Computed values

We ran DFT-r2SCAN on the (10-10) surface of LiSrCd4 (space group P-6m2) and found that its surface energy γ is 0.63 J/m².
When CrCo3As4 (101) (space group Pm) is calculated with DFT-r2SCAN, the surface energy γ is 1.13 J/m².
We ran r2SCAN+rVV10 on GdPt3Si (110) (space group P4mm) and found that its surface energy γ is 1.82 J/m².
We ran DFT-PBEsol on the (107) surface of CaY2O2 (space group I4/mmm) and found that its surface energy γ is 0.75 J/m².
We ran r2SCAN+rVV10 on tetragonal calcium tungstate (101) and found that its surface energy γ is 0.88 J/m².
We ran DFT-r2SCAN on Sc2AlSi2 (211) (space group P4/mbm) and found that its surface energy γ is 1.38 J/m².
When Co3Ga2Ge (131) (space group Cmmm) is calculated with DFT-r2SCAN, the surface energy γ is 1.34 J/m².
We ran r2SCAN+rVV10 on the (110) surface of Li2PtIn (space group F-43m) and found that its surface energy γ is 1.11 J/m².
When Ta3Mo (110) (space group Immm) is calculated with DFT-r2SCAN, the surface energy γ is 3.04 J/m².
We ran DFT-r2SCAN on the (100) surface of Ti5Os (space group Cmmm) and found that its surface energy γ is 2.20 J/m².
We ran DFT-r2SCAN on the (0001) surface of CaLa2Cu6 (space group P6/mmm) and found that its surface energy γ is 1.08 J/m².
We ran DFT-r2SCAN on the (110) surface of As2S5 (space group P21/c) and found that its surface energy γ is 0.14 J/m².
We ran DFT-r2SCAN on a (01-15) slab of sodium niobate (NaNbO3) (space group R-3c) and found that its surface energy γ is 0.97 J/m².
We ran DFT-r2SCAN on the (101) surface of NdPd2Sn2 (space group P4/nmm) and found that its surface energy γ is 1.08 J/m².
When SrIrAs2 (010) (space group Cmcm) is calculated with DFT-r2SCAN, the surface energy γ is 0.67 J/m².
We ran r2SCAN+rVV10 on chalcopyrite copper gallium sulfide (110) and found that its surface energy γ is 0.70 J/m².
When Mg2CdS3 (132) (space group Fdd2) is calculated with r2SCAN+rVV10, the surface energy γ is 0.71 J/m².
When Bi6ZrO12 (10-10) (space group R-3) is calculated with r2SCAN+rVV10 (remark: perhaps lowered by a distortion), the surface energy γ is 0.44 J/m².
When Fe6Co (01-18) (space group R-3m) is calculated with DFT-r2SCAN, the surface energy γ is 2.73 J/m².
We ran DFT-r2SCAN on the (10-12) surface of Ba3CrSe5 (space group P63/mcm) and found that its surface energy γ is 0.51 J/m².
We ran DFT-r2SCAN on GdTa7O19 (10-14) (space group P-6c2) and found that its surface energy γ is 1.53 J/m².
When LaHTe (20-21) (space group P-6m2) is calculated with DFT-r2SCAN, the surface energy γ is 0.81 J/m².
When a (001) slab of distrontium iridium tetroxide (Sr2IrO4) (space group I4/mmm) is calculated with DFT-r2SCAN, the surface energy γ is 0.80 J/m².
When the (105) surface of Ta3W2 (space group I4/mmm) is calculated with r2SCAN+rVV10, the surface energy γ is 3.30 J/m².
When Mn3Fe3Ga2 (100) (space group Pmmm) is calculated with DFT-r2SCAN, the surface energy γ is 1.86 J/m².
We ran r2SCAN+U on the (110) surface of NiAs2O4 (space group P42/mbc) and found that its surface energy γ is 0.36 J/m².
When V2ReC (10-12) (space group P6_3/mmc) is calculated with DFT-r2SCAN (remark: perhaps lowered by a distortion), the surface energy γ is 2.78 J/m².
We ran r2SCAN+rVV10 on the (101) surface of In4Sb3Se (space group I4/mmm) and found that its surface energy γ is 0.58 J/m².
We ran DFT-r2SCAN on the (131) surface of Zr6C5 (space group C2/m) and found that its surface energy γ is 1.82 J/m².
When a (100) slab of lithium scandate (LiScO2) (space group I4_1/amd) is calculated with DFT-r2SCAN, the surface energy γ is 1.05 J/m².
We ran DFT-r2SCAN on La3Ge2Cl (010) (space group C2/m) and found that its surface energy γ is 0.80 J/m².
We ran DFT-r2SCAN on La7Nb3W4O30 (01-1) (space group P-1) and found that its surface energy γ is 0.52 J/m².